DFT results

amorphous InGaZnO<sub>4</sub>, Ga atom (bonded to 4 O; 3.80 Å from the defect) at interstitial H (charge -1; as a hydroxyl; nearest metals Ga at 2.6 Å, Zn at 2.6 Å, Zn at 2.8 Å, In at 2.9 Å and In at 3.1 Å) by HSE06 on r2SCAN geometries (remark: such values missed their lab check; a learned potential made the glass; metals trap two of the electrons, and in HSE06 such forms are almost never as stable as charge +1) → quadrupole coupling C_Q of ⁷¹Ga -17.8 MHz